First-principles data

Calculations on an O atom (neighbours Ga at 1.88 Å (which has 4 O), Ga at 2.02 Å (5 O), In at 2.15 Å (6 O), In at 2.40 Å (6 O); 2.6 Å from the defect) at an O vacancy (charge +2; the missing O was bonded to 2 Ga and 1 Zn; nearest metals Zn at 2.0 Å, Ga at 2.2 Å, Ga at 2.3 Å, Ga at 2.5 Å and Ga at 3.3 Å) in amorphous In-Ga-Zn oxide (In:Ga:Zn = 2:1:1) (1 eV broadening, energy scale calibrated to ZnO's measured peak) with LAK with a full core hole on r²SCAN geometries (remark: such values missed their lab check; a learned potential made the glass) yield an onset of the O K-edge absorption (where the cross-section reaches 0.25 Mb) of 531.78 eV, a centroid of the O K-edge absorption (over 528 to 548 eV) of 538.87 eV, a peak energy of the O K-edge absorption (1st of 4 peaks) of 533.6 eV, a peak energy of the O K-edge absorption (2nd of 4 peaks) of 537.5 eV, a peak energy of the O K-edge absorption (3rd of 4 peaks) of 540.7 eV and a peak energy of the O K-edge absorption (4th of 4 peaks) of 546.5 eV.

Calculations on a random O atom in low-density a-InGaZnO4 (ρ = 4.75 g/cm³) (pristine) with LAK with a full core hole on r²SCAN geometries (remark: such values missed their lab check; a learned potential made the glass) yield an onset of the O K-edge absorption (where the cross-section reaches 0.25 Mb, with 1 eV broadening, calibrated to ZnO's measured peak, mean over 32 sites) of 531.76 eV, an onset of the O K-edge absorption (where the cross-section reaches 0.25 Mb, with 1 eV broadening, calibrated to ZnO's measured peak, lowest of 32 sites) of 531.04 eV, an onset of the O K-edge absorption (where the cross-section reaches 0.25 Mb, with 1 eV broadening, calibrated to ZnO's measured peak, highest of 32 sites) of 532.65 eV, a scatter (1σ) of the onset of the O K-edge absorption (over 32 sites) of 0.47 eV, an onset of the O K-edge absorption (where the cross-section reaches 0.25 Mb, with 1 eV broadening, calibrated to ZnO's measured peak, mean over the 4 sites where it's bonded to 2 Ga and 1 Zn) of 532.40 eV and an onset of the O K-edge absorption (where the cross-section reaches 0.25 Mb, with 1 eV broadening, calibrated to ZnO's measured peak, mean over the 5 sites where it's bonded to 2 In and 1 Ga) of 531.53 eV.

With LAK with a full core hole on r²SCAN geometries, we obtain for an O atom (neighbours Ga at 1.85 Å (which has 4 O), In at 2.19 Å (6 O), In at 2.28 Å (6 O), In at 2.36 Å (6 O)) in amorphous In-Ga-Zn oxide (In:Ga:Zn = 3:1:2) (defect-free, quenched sample 3, 1 eV broadening, energy scale calibrated to ZnO's measured peak) (remark: such values missed their lab check; a learned potential made the glass) an onset of the O K-edge absorption (where the cross-section reaches 0.25 Mb) of 531.95 eV, a centroid of the O K-edge absorption (over 528 to 548 eV) of 538.41 eV, a peak energy of the O K-edge absorption (1st of 3 peaks) of 533.7 eV, a peak energy of the O K-edge absorption (2nd of 3 peaks) of 537.1 eV and a peak energy of the O K-edge absorption (3rd of 3 peaks) of 540.3 eV.

Calculations on an O atom (neighbours Ga at 1.82 Å (which has 4 O), Zn at 1.97 Å (4 O), In at 2.08 Å (6 O)) in a-InGaZnO (In:Ga:Zn = 1:1:4) (sample 4, generated by quenching, no defect introduced, smeared by 1 eV, energy axis anchored to the peak position measured for ZnO) with r²SCAN with a full core hole (remark: such values missed their lab check; a learned potential made the glass) yield an onset of the O K-edge absorption (where the cross-section reaches 0.25 Mb) of 531.91 eV, a centroid of the O K-edge absorption (over 528 to 548 eV) of 538.60 eV, a peak energy of the O K-edge absorption (1st of 4 peaks) of 534.6 eV, a peak energy of the O K-edge absorption (2nd of 4 peaks) of 537.2 eV, a peak energy of the O K-edge absorption (3rd of 4 peaks) of 541.2 eV and a peak energy of the O K-edge absorption (4th of 4 peaks) of 545.5 eV.

With r²SCAN with half a core hole, we obtain for an O atom (of a hydroxyl; neighbours Zn at 1.97 Å (which has 4 O), In at 2.15 Å (5 O), Zn at 2.24 Å (4 O); H at 1.005 Å; 1.0 Å from the defect) at interstitial H (charge +1; as a hydroxyl; nearest metals Zn at 2.4 Å, In at 2.5 Å, Zn at 2.6 Å, In at 2.7 Å and Ga at 3.0 Å) in amorphous In-Ga-Zn oxide (In:Ga:Zn = 4:2:3) (1 eV broadening, energy scale calibrated to ZnO's measured peak) (remark: such values missed their lab check; a learned potential made the glass) an onset of the O K-edge absorption (where the cross-section reaches 0.25 Mb) of 533.02 eV, a centroid of the O K-edge absorption (over 528 to 548 eV) of 540.10 eV, a peak energy of the O K-edge absorption (1st of 2 peaks) of 536.0 eV and a peak energy of the O K-edge absorption (2nd of 2 peaks) of 540.3 eV.

With LAK with a full core hole on r²SCAN geometries, we obtain for an O atom (neighbours Zn at 1.88 Å (which has 3 O), Ga at 1.97 Å (4 O), Zn at 2.04 Å (4 O), Zn at 2.07 Å (4 O); 2.38 Å from the defect) at an O vacancy (charge +2; the missing O was bonded to 1 Ga and 3 Zn; nearest metals Ga at 2.1 Å, Zn at 2.4 Å, Zn at 2.4 Å, Zn at 2.6 Å and Zn at 2.9 Å) in a-InGaZnO (In:Ga:Zn = 1:3:6) (smeared by 1 eV, energy axis anchored to the peak position measured for ZnO) (remark: such values missed their lab check; a learned potential made the glass; includes a lasting rearrangement of the glass) an onset of the O K-edge absorption (where the cross-section reaches 0.25 Mb) of 532.43 eV, a centroid of the O K-edge absorption (over 528 to 548 eV) of 538.34 eV, a peak energy of the O K-edge absorption (1st of 2 peaks) of 534.2 eV and a peak energy of the O K-edge absorption (2nd of 2 peaks) of 536.8 eV.

With LAK with a full core hole on r²SCAN geometries, we obtain for an O atom (neighbours In at 1.97 Å (which has 5 O), In at 2.08 Å (6 O), In at 2.12 Å (6 O); 3.8 Å from the defect) at an O vacancy (charge +2; the missing O was bonded to 3 In and 1 Zn; nearest metals In at 2.1 Å, Zn at 2.5 Å, In at 2.6 Å, In at 2.6 Å and In at 3.5 Å) in amorphous indium zinc oxide with an atomic In:Zn ratio of 1:1 (smeared by 1 eV, energy axis anchored to the peak position measured for ZnO) (remark: such values missed their lab check; a learned potential made the glass; includes a lasting rearrangement of the glass) an onset of the O K-edge absorption (where the cross-section reaches 0.25 Mb) of 530.99 eV, a centroid of the O K-edge absorption (over 528 to 548 eV) of 538.51 eV, a peak energy of the O K-edge absorption (1st of 3 peaks) of 533.3 eV, a peak energy of the O K-edge absorption (2nd of 3 peaks) of 538.2 eV and a peak energy of the O K-edge absorption (3rd of 3 peaks) of 544.2 eV.

With r²SCAN with a full core hole, we obtain for an O atom (neighbours Ga at 1.88 Å (which has 5 O), In at 2.15 Å (5 O), In at 2.16 Å (5 O), In at 2.33 Å (7 O)) in amorphous In-Ga oxide (In:Ga = 1:1) (defect-free, quenched sample 1, 1 eV broadening, energy scale calibrated to ZnO's measured peak) (remark: such values missed their lab check; a learned potential made the glass) an onset of the O K-edge absorption (where the cross-section reaches 0.25 Mb) of 532.11 eV, a centroid of the O K-edge absorption (over 528 to 548 eV) of 538.62 eV, a peak energy of the O K-edge absorption (1st of 3 peaks) of 534.3 eV, a peak energy of the O K-edge absorption (2nd of 3 peaks) of 537.8 eV and a peak energy of the O K-edge absorption (3rd of 3 peaks) of 541.5 eV.

With r²SCAN with half a core hole, we obtain for an O atom (neighbours Ga at 1.81 Å (which has 5 O), In at 2.13 Å (6 O), In at 2.18 Å (6 O)) in a-InGaZnO (In:Ga:Zn = 3:1:1) (sample 1, generated by quenching, no defect introduced, smeared by 1 eV, energy axis anchored to the peak position measured for ZnO) (remark: such values missed their lab check; a learned potential made the glass) an onset of the O K-edge absorption (where the cross-section reaches 0.25 Mb) of 532.35 eV, a centroid of the O K-edge absorption (over 528 to 548 eV) of 538.47 eV, a peak energy of the O K-edge absorption (1st of 3 peaks) of 534.4 eV, a peak energy of the O K-edge absorption (2nd of 3 peaks) of 536.0 eV and a peak energy of the O K-edge absorption (3rd of 3 peaks) of 538.1 eV.